Simulation summary

Crystal	Space group	Case	Method	Remark	Surface energy per unit area [J/m²]
thallium hexafluoroantimonate	No. 12	(100) face, slab thickness = 11.4 Å	HSE06 hybrid DFT	doubtful: it includes the strain energy of another functional's geometry	0.0
PtCuAl intermetallic	No. 216	(110) face, slab thickness = 8.2 Å	r2SCAN meta-GGA	-	1.3
Sc2Ag2SnS6	C2/m	(010) surface, 16.7 Å film	r2SCAN+rVV10	-	1.1
rock-salt silver chloride	-	(001) face, slab thickness = 10.9 Å	DFT (PBEsol)	-	0.2